{"formula": "rhombohedral BiNbO₆Pb₂", "sg": "R3", "xc": "DFT-HSE06", "calculated direct band gap [eV]": 4.22, "ρ_calc [g/cc]": 8.20, "decomposition energy (negative if stable) [meV atom⁻¹]": 58}
{"formula": "TlAu3Se2", "sg": "P-3m1", "xc": "DFT-HSE06", "calculated VBM–CBM gap [eV]": 1.23}
{"formula": "monoclinic Mn₂MoP₁₂", "sg": "C2/c", "xc": "DFT-r2SCAN", "formation enthalpy [eV/atom]": -0.35}
{"formula": "monoclinic SSeZr", "sg": "P2₁/m", "xc": "a calculation of masses (PBEsol's bands fitted to HSE06's, without spin-orbit coupling)", "assured m*_DOS,e (HSE06) [m_0]": 1.17}